First-principles data

## LiAlH4 (space group I41/a), (001) surface, 13.0 Å film
GGA-PBEsol results
EA: 2.56 eV

## SnPbCa₂O₆, (010)-oriented slab, ca. 12 Å thick, in the ordered crystal's own setting, outermost O sites occupied by Se
GGA-PBEsol results
EA: 5.53 eV

## MoMgF₆ (space group C2/m, monoclinic), 2D sheet, 2-layer
r2SCAN+D3(BJ) results
EA: 6.05 eV

## Ag₂SbS₃ (space group Imm2, orthorhombic), (100)-oriented surface, film 9.2 angstroms in thickness
GGA-PBEsol results
EA: 4.73 eV